Computed values

With r2SCAN+rVV10, we obtain for C₁₈H₂₀N₄ (No. 2) a nearest-neighbour C–H distance of 1.08 Å and a nearest-neighbour C–N distance of 1.27 Å.
Calculations on In₂NiLa (No. 63) with r²SCAN yield an E_form of -0.5 eV per atom.
Calculations on LaSrLiF₆ (No. 143) with r²SCAN yield an E_form of -4.1 eV per atom.
With r²SCAN, we obtain for Ga₃MgSc₄ (No. 166) a single-crystal elastic constant C11 of 157 GPa, a single-crystal elastic constant C12 of 50.0 GPa, a single-crystal elastic constant C13 of 23.3 GPa, a single-crystal elastic constant C33 of 172 GPa, a single-crystal elastic constant C44 of 32.0 GPa and a single-crystal elastic constant C14 of -21.8 GPa.
Calculations on MgAs₂Se₄ (No. 166) with HSE06 yield a calculated smallest valence-to-conduction band separation at the same k-point of 1.20 eV and a calculated electronic band gap Eg with SOC included of 1.11 eV.
With r²SCAN, we obtain for SnAgDy (No. 186) an imaginary part of the dielectric constant due to interband transitions at 0.5 eV of 3.4, an imaginary part of the dielectric constant due to interband transitions at 0.75 eV of 4.6, an imaginary part of the dielectric constant due to interband transitions at 1 eV of 20, an imaginary part of the dielectric constant due to interband transitions at 1.25 eV of 15, an imaginary part of the dielectric constant due to interband transitions at 1.5 eV of 15 and an imaginary part of the dielectric constant due to interband transitions at 2 eV of 33.
Calculations on CaTi₄As₆O₂₄ (No. 148) with r²SCAN yield an E_form of -2.2 eV per atom.
With r²SCAN, we obtain for Au₄CaGe₂ (No. 12) a N(EF) including spin-orbit coupling of 0.20 per eV per atom.